First-principles data

formula; system; theory; remark; initial-state chemical shift of the O 1s binding energy from its mean in the defect-free film [eV]; initial-state O 1s core-level shift (CLS) from the same atom's binding energy in the pristine structure [eV]
InGaZnO4 quenched into the amorphous state at 270 K ps⁻¹; "O atom (bonded to 1 Ga and 2 Zn; 2.92 Å from the defect) at interstitial H (charge -1; as H on metal; nearest metals Zn at 1.6 Å, In at 1.8 Å, Zn at 3.0 Å, Ga at 3.2 Å and In at 3.3 Å)"; DFT-r2SCAN; "not checked against measurements; a learned potential made the glass; usually not the lowest form at this charge; includes a lasting rearrangement of the glass; without the cell's charged background, about 0.2 eV higher per unit of positive charge; with the core hole its sign may differ"; -0.80; -0.27